According to HSE06, V_O with added N near the a-Al₂O₃/a-In₃GaZn₂O₈ interface (0.4 Å into the amorphous Al2O3 from interface 2) (remark: one site in one model; includes a wider rearrangement of the stack; an unsure charge correction; this method missed its lab check) has a (+5/+4) charge transition level above the a-In₃GaZn₂O₈ VBM of 1.19 eV. According to TASK, Zn_Hf near the a-HfO₂/a-In₃GaZn₂O₈ interface (2.5 Å into the amorphous HfO2 from interface 2, at a site bonded to 7 O) (remark: one site in one model; includes a wider rearrangement of the stack; involves a charge at which the stack's own anions bond to each other; the same calculation in HSE06 missed its lab check) has a (0/-2) charge transition level above the a-In₃GaZn₂O₈ VBM of 0.52 eV.